DFT results

r2SCAN+rVV10 gives orthorhombic Te (space group Pnnm) a nearest neighbours (Te–Te) of 2.75 Å.
r2SCAN+rVV10 predicts that Na3ErCl6 (space group P21/c) has a nearest neighbours (Er–Cl) of 2.59 Å and a nearest neighbours (Na–Cl) of 2.69 Å.
r2SCAN meta-GGA gives HoIr3B2 (space group P6/mmm) a nearest neighbours (Ir–B) of 2.21 Å and a nearest neighbours (Ho–Ho) of 3.12 Å.
r2SCAN+rVV10 predicts that orthorhombic AgCeRaSe3 (space group Cmcm) has a nearest neighbours (Ag–Se) of 2.63 Å, a nearest neighbours (Ce–Se) of 2.96 Å and a nearest neighbours (Ra–Se) of 3.32 Å.
r2SCAN meta-GGA gives CrNb4C2S4 (space group P2/m) a nearest neighbours (Nb–C) of 2.20 Å and a nearest neighbours (Cr–S) of 2.41 Å.
r2SCAN meta-GGA predicts that VWAs4 (space group Cm) has a nearest neighbours (As–As) of 2.44 Å, a nearest neighbours (V–As) of 2.53 Å and a nearest neighbours (W–As) of 2.58 Å.
r2SCAN+rVV10 predicts that La4P3F (space group Cmmm) has a nearest neighbours (La–F) of 2.90 Å and a nearest neighbours (La–P) of 2.92 Å.
r2SCAN meta-GGA predicts that Ba3Zn4Al4 (space group I-43m) has a nearest neighbours (Zn–Al) of 2.60 Å and a nearest neighbours (Ba–Zn) of 3.36 Å.
r2SCAN meta-GGA predicts that tetragonal SnMg2S4 (space group P4122) has a nearest neighbours (Mg–S) of 2.44 Å and a nearest neighbours (Sn–S) of 2.51 Å.
r2SCAN+rVV10 gives monoclinic NiLa6Cl11 (space group C2/m) a nearest neighbours (La–Ni) of 2.41 Å and a nearest neighbours (La–Cl) of 2.88 Å.
r2SCAN+rVV10 gives K2UZr2Te6 (space group C2/m) a nearest neighbours (Zr–Te) of 2.94 Å, a nearest neighbours (U–Te) of 3.10 Å and a nearest neighbours (K–Te) of 3.43 Å.
r2SCAN+rVV10 gives orthorhombic CH6CaCl3N3 (space group Pnma) a nearest neighbours (N–H) of 1.01 Å, a nearest neighbours (C–N) of 1.33 Å, a nearest neighbours (H–Cl) of 2.32 Å and a nearest neighbours (Ca–Cl) of 2.70 Å.
r2SCAN meta-GGA predicts that EuSbO2Cl (space group Cmcm) has a nearest neighbours (Sb–O) of 2.08 Å, a nearest neighbours (Eu–O) of 2.53 Å and a nearest neighbours (Eu–Cl) of 3.08 Å.
r2SCAN+U gives orthorhombic Mn2LaCa2O7 (space group Cmcm) a nearest neighbours (Mn–O) of 1.86 Å, a nearest neighbours (Ca–O) of 2.24 Å and a nearest neighbours (La–O) of 2.45 Å.
r2SCAN meta-GGA predicts that orthorhombic Au3CuY4 (space group Pmm2) has a nearest neighbours (Cu–Au) of 2.86 Å, a nearest neighbours (Y–Cu) of 2.97 Å, a nearest neighbours (Y–Au) of 2.98 Å and a nearest neighbours (Au–Au) of 2.99 Å.
r2SCAN meta-GGA gives orthorhombic PdRh5Hf6 (space group Immm) a nearest neighbours (Hf–Rh) of 2.71 Å and a nearest neighbours (Hf–Pd) of 2.82 Å.
r2SCAN+rVV10 gives C8H10N14O4 (space group P-1) a nearest neighbours (H–N) of 1.02 Å, a nearest neighbours (C–H) of 1.08 Å, a nearest neighbours (O–N) of 1.23 Å and a nearest neighbours (C–N) of 1.31 Å.
r2SCAN meta-GGA predicts that CaMn4Al8 (space group I4/mmm) has a nearest neighbours (Mn–Al) of 2.59 Å and a nearest neighbours (Ca–Al) of 3.06 Å.
r2SCAN meta-GGA predicts that orthorhombic BiCo2Y6 (space group Immm) has a nearest neighbours (Co–Co) of 2.21 Å, a nearest neighbours (Y–Co) of 2.73 Å and a nearest neighbours (Y–Bi) of 3.15 Å.
r2SCAN meta-GGA gives tetragonal AlPdNi4P (space group P4/mmm) a nearest neighbours (Ni–P) of 2.22 Å and a nearest neighbours (Pd–Al) of 2.56 Å.
r2SCAN+U+rVV10 gives monoclinic CrMgPbCl6 (space group Cc) a nearest neighbours (Cr–Cl) of 2.41 Å, a nearest neighbours (Mg–Cl) of 2.45 Å and a nearest neighbours (Pb–Cl) of 2.80 Å.
r2SCAN meta-GGA gives rhombohedral Al6Ta7 (space group R-3m) a nearest neighbours (Ta–Ta) of 2.46 Å, a nearest neighbours (Al–Al) of 2.56 Å and a nearest neighbours (Ta–Al) of 2.68 Å.
r2SCAN meta-GGA predicts that orthorhombic SnPt2 (space group Pnma) has a nearest neighbours (Pt–Sn) of 2.67 Å.
r2SCAN meta-GGA predicts that rhombohedral Nb6ZrK2Cl18 (space group R-3) has a nearest neighbours (Nb–Cl) of 2.46 Å, a nearest neighbours (Zr–Cl) of 2.56 Å and a nearest neighbours (K–Cl) of 3.42 Å.